Calculated properties

With r²SCAN, we obtain for ScZrFeNi (F-43m, No. 216) an avg. Bader vol. (Sc) of 10.6 Å3, an avg. Bader vol. (Zr) of 14.8 Å3, an avg. Bader vol. (Fe) of 19.3 Å3 and an avg. Bader vol. (Ni) of 19.3 Å3.

Calculations on Ag₅Au (P-62m, No. 189) with r²SCAN yield an avg. Bader vol. (Ag) of 16.8 Å3 and an avg. Bader vol. (Au) of 19.9 Å3.

Calculations on Ag₅Br₄F₂ (C2/m, No. 12) with r2SCAN+rVV10 yield an avg. Bader vol. (Ag) of 18.9 Å3, an avg. Bader vol. (Br) of 31.6 Å3 and an avg. Bader vol. (F) of 14.8 Å3.

Calculations on FrTlH (R-3m, No. 166) with r2SCAN+rVV10 yield an avg. Bader vol. (Fr) of 44.9 Å3, an avg. Bader vol. (Tl) of 35.7 Å3 and an avg. Bader vol. (H) of 14.0 Å3.

Calculations on BaAu₂As₂ (P2₁/m, No. 11) with r²SCAN yield an avg. Bader vol. (Ba) of 25.3 Å3, an avg. Bader vol. (Au) of 23.6 Å3 and an avg. Bader vol. (As) of 21.8 Å3.

Calculations on rubidium lead bromide (RbPbBr₃) (Cmcm, No. 63) with r2SCAN+rVV10 yield an avg. Bader vol. (Rb) of 28.4 Å3, an avg. Bader vol. (Pb) of 25.2 Å3 and an avg. Bader vol. (Br) of 41.1 Å3.

Calculations on cobalt(II) sulfide (CoS) (C2/m, No. 12) with r2SCAN+rVV10 yield an avg. Bader vol. (Co) of 11.2 Å3 and an avg. Bader vol. (S) of 21.9 Å3.

Calculations on VRuRh (P3m1, No. 156) with r²SCAN yield an avg. Bader vol. (V) of 9.0 Å3, an avg. Bader vol. (Ru) of 15.7 Å3 and an avg. Bader vol. (Rh) of 15.7 Å3.

Calculations on Rh₃GeB (P4/mbm, No. 127) with r²SCAN yield an avg. Bader vol. (Rh) of 15.2 Å3, an avg. Bader vol. (Ge) of 13.6 Å3 and an avg. Bader vol. (B) of 6.0 Å3.

With r²SCAN, we obtain for Ti₅B₂Se (I4/mcm, No. 140) an avg. Bader vol. (Ti) of 11.2 Å3, an avg. Bader vol. (B) of 13.8 Å3 and an avg. Bader vol. (Se) of 22.4 Å3.

Calculations on Ta₂V₃B₂ (C2/m, No. 12) with r²SCAN yield an avg. Bader vol. (Ta) of 14.6 Å3, an avg. Bader vol. (V) of 11.6 Å3 and an avg. Bader vol. (B) of 10.8 Å3.

Calculations on NaInTe (Cmcm) with r2SCAN+rVV10 yield an avg. Bader vol. (Na) of 10.7 Å3, an avg. Bader vol. (In) of 30.1 Å3 and an avg. Bader vol. (Te) of 53.2 Å3.